r2SCAN predicts that CaSn2O4 in Imma (remark: has imaginary modes) has a minimum phonon frequency (negative if imaginary) of -78 cm^-1, a phonon cutoff frequency of 642 cm^-1 and a highest zone-center longitudinal optical phonon frequency of 642 cm^-1.

r2SCAN+rVV10 gives AgHgSbSe2 in P21/m (remark: has imaginary modes) a minimum phonon frequency (negative if imaginary) of -68 cm^-1, a phonon cutoff frequency of 221 cm^-1 and a highest zone-center longitudinal optical phonon frequency of 220 cm^-1.

r2SCAN predicts that Sr3WO6 in C2/m (remark: has imaginary modes) has a minimum phonon frequency (negative if imaginary) of -82 cm^-1 and a phonon cutoff frequency of 812 cm^-1.

r2SCAN predicts that LiEu(SO4)2 in P-4n2 (remark: has imaginary modes) has a minimum phonon frequency (negative if imaginary) of -130 cm^-1 and a phonon cutoff frequency of 1214 cm^-1.

r2SCAN predicts that ScSeS in P21 (remark: has imaginary modes) has a minimum phonon frequency (negative if imaginary) of -260 cm^-1.

r2SCAN predicts that SnPO4 in C2/m (remark: has imaginary modes) has a minimum phonon frequency (negative if imaginary) of -78 cm^-1 and a phonon cutoff frequency of 1196 cm^-1.

r2SCAN+U predicts that YFeF6 in Fm-3m (remark: has imaginary modes) has a minimum phonon frequency (negative if imaginary) of -24 cm^-1 and a phonon cutoff frequency of 635 cm^-1.

r2SCAN predicts that Cu2O(PO4) in Pnnm (remark: has imaginary modes) has a minimum phonon frequency (negative if imaginary) of -49 cm^-1.